First-principles data

C located at the Σ5 (001) twist grain boundary of bcc W, one solute atom per 1.00 nm²; r2SCAN meta-GGA (remark: not checked against measurements); surface segregation energy from an interstitial site in bulk W, solute at its most stable site on either fracture surface (negative if bound) -3.87 eV